Calculated properties

Compound  Symmetry  Theory  net spin moment [Bohr magnetons per atom]
NiLu2O5  No. 19  r²SCAN+U  0.00
InTaS4  P2/m  r²SCAN+rVV10  0.00
Ti3B  I4/mmm  r²SCAN  0.10
MgRu2O5  P-1  r²SCAN  0.00